optB88-vdW//rev-vdW-DF2 gives the dissociation of adsorbed CH₃CH₂OH into adsorbed CH₃CH₂O and H on CH₂CHCHCH₂-precovered Ru(0001) (2.0 CH₂CHCHCH₂ per nm²) (1.02 nm² cell) (remark: the same calculation in rev-vdW-DF2 missed its lab check on clean surfaces' barriers) an intrinsic activation energy of the surface step, from the adsorbed reactant of 0.58 eV and an Ea,rev (from separately adsorbed products) of 1.28 eV.
rev-vdW-DF2 predicts that the reaction CH3CH(CH3)OH* → CH3C(CH3)OH* + H* on Ir(111) precovered with 7.8 CO per nm² (1.03 nm² cell) (remark: this method missed its lab check on clean surfaces' barriers; the layer rearranges into a higher form than its reference, and a lower one may exist; the barrier may be too high, as the path starts above the reactants' lowest state; the barrier may be too low, as DFT didn't follow the whole path) has an intrinsic activation energy of the surface step, from the adsorbed reactant of 0.69 eV.
rev-vdW-DF2 predicts that the reaction AlH(iPr-amd)* → AlH* + iPr-amd* on Al-terminated Ni2Al3(10-11) (iPr-amd: N,N'-diisopropylacetamidinate) (remark: this method missed its lab check) has an intrinsic activation energy of the surface step, from the adsorbed reactant of 1.27 eV.
r2SCAN+rVV10//rev-vdW-DF2 gives the decomposition of surface-bound MoO₂I₂ to surface-bound MoOI₂ and O on Mo(110) with 14.3 coadsorbed Al atoms per nm² (1.12 nm² cell) (remark: the same calculation in rev-vdW-DF2 missed its lab check on clean surfaces' barriers; it may split as it lands) an intrinsic activation energy of the surface step, from the adsorbed reactant of 0.74 eV.
optB88-vdW//rev-vdW-DF2 predicts that SiCl₃CH₂CHCH₂* → CH₂CHCH₂* + SiCl₃* on the Ni/Si-terminated NiSi(010) surface (b < a < c) (remark: the same calculation in rev-vdW-DF2 missed its lab check; DFT didn't follow the whole path) has an intrinsic activation energy of the surface step, from the adsorbed reactant of 1.02 eV and an apparent activation barrier, referenced to the gas-phase reactant of -1.09 eV.
RPBE//rev-vdW-DF2 gives the reaction NiCp(NO)* → Ni(cyclo[CCHCHCHCH])(NO)* + H* on Al/Ni-terminated NiAl(110) precovered with 6.4 CH3 per nm² (0.94 nm² cell) (remark: the layer rearranges into a higher form than its reference, and a lower one may exist; the reactant is unbound in this method, so this means little) an intrinsic activation energy of the surface step, from the adsorbed reactant of 2.74 eV.
optB88-vdW//rev-vdW-DF2 predicts that the reaction Rh(CH₂CHCH₂)(CO)₂* → Rh(CH₂CCH₂)(CO)₂* + H* on Si-terminated MnP-type RhSi(011) (axes b < a < c) precovered with 7.6 Cl per nm² (1.58 nm² cell) (remark: the same calculation in rev-vdW-DF2 missed its lab check on clean surfaces' barriers; the layer rearranges into a higher form than its reference, and a lower one may exist; the barrier may be too low, as DFT didn't follow the whole path) has an intrinsic activation energy of the surface step, from the adsorbed reactant of 1.07 eV, an apparent activation barrier, referenced to the gas-phase reactant of -0.01 eV and a change in apparent activation energy relative to the clean surface, both measured from the gas phase of 0.91 eV.
r2SCAN+rVV10//rev-vdW-DF2 predicts that CHOH* → COH* + H* on Rh(100) (remark: the same calculation in rev-vdW-DF2 missed its lab check) has an intrinsic activation energy of the surface step, from the adsorbed reactant of 0.15 eV.
RPBE//rev-vdW-DF2 gives cleavage of HCO* into CH* + O* on a D0₂₃ ZrAl₃(110) slab terminated by Al an intrinsic activation energy of the surface step, from the adsorbed reactant of 0.31 eV.
r2SCAN+rVV10//rev-vdW-DF2 predicts that the reaction AlCl₃* → AlCl₂* + Cl* on Al-terminated RuAl(100) precovered with 2.5 acac per nm² (1.61 nm² cell, acac: acetylacetonate) (remark: the same calculation in rev-vdW-DF2 missed its lab check on clean surfaces' barriers; the saddle has no imaginary mode on a rigid slab) has an intrinsic activation energy of the surface step, from the adsorbed reactant of 0.94 eV.
RPBE//rev-vdW-DF2 predicts that the reaction HfHCpCl* → HfHCl* + (Cp)* on Hf/N-terminated HfN(100) (remark: close to its periodic image, so may depend on the cell's size; a much lower path may exist; DFT didn't follow the whole path) has an intrinsic activation energy of the surface step, from the adsorbed reactant of 1.69 eV.
r2SCAN+rVV10//rev-vdW-DF2 gives the SiH₃CH₃* → CH₃* + SiH₃* step on Si-terminated tetragonal-phase MoSi₂(112) at an Br pre-coverage of 6.5 nm⁻² (1.24 nm² cell) (remark: the same calculation in rev-vdW-DF2 missed its lab check on clean surfaces' barriers; the surface itself rearranges; the layer has a lower arrangement that the search missed; the layer rearranges into a higher form than its reference, and a lower one may exist) an intrinsic activation energy of the surface step, from the adsorbed reactant of 2.46 eV.
r2SCAN+rVV10//rev-vdW-DF2 predicts that the reaction Al(iPr-amd)(CH3)* → Al(iPr-amd)* + CH3* on Al/Cu-terminated η2-CuAl(001) (axes b < c < a) (iPr-amd: N,N'-diisopropylacetamidinate) (remark: the same calculation in rev-vdW-DF2 missed its lab check; the barrier may be far too high, as the path may not begin at the reactant's lowest pose) has an intrinsic activation energy of the surface step, from the adsorbed reactant of 1.20 eV.
RPBE//rev-vdW-DF2 predicts that RhCl(CO)₂* → Rh(CO)₂* + Cl* on a RhAl(110) slab (Al/Rh-terminated) with a preadsorbed Cl coverage of 5.9 nm⁻² (1.01 nm² cell) (remark: an adsorbed state may be short-lived; the saddle has no imaginary mode on a rigid slab) has an intrinsic activation energy of the surface step, from the adsorbed reactant of 0.00 eV.
rev-vdW-DF2 predicts that the reaction SiCl4* → SiCl3* + Cl* on Si-terminated Mo3Si(110) precovered with 3.7 N(CH3)2 per nm² (1.35 nm² cell) (remark: this method missed its lab check on clean surfaces' barriers; the search may have missed a lower arrangement of the layer; DFT didn't follow the whole path) has an intrinsic activation energy of the surface step, from the adsorbed reactant of 1.16 eV and an apparent activation barrier, referenced to the gas-phase reactant of 0.85 eV.
RPBE//rev-vdW-DF2 gives the reaction Al(C2H5)3* → Al(C2H5)2* + C2H5* on Al-terminated θ-CuAl2(001) precovered with 2.2 Me-amd per nm² (1.83 nm² cell, Me-amd: N,N'-dimethylacetamidinate) (remark: the surface itself rearranges; the layer has a lower arrangement that the search missed; the barrier may be too high, as the path starts above the reactants' lowest state; the saddle has no imaginary mode on a rigid slab; the layer rearranges into a higher form than its reference, and a lower one may exist; the reactant is unbound in this method, so this means little) an intrinsic activation energy of the surface step, from the adsorbed reactant of 1.16 eV.